DFT results

Measurements on unstrained CuGaTe2 (chalcopyrite, I-42d) find a band gap of 1.23 eV. When chalcopyrite CuGaTe2 [#122] (+3% uniaxial strain along [110]) is calculated with DD-PBE0, the computed band gap is 0.79 eV.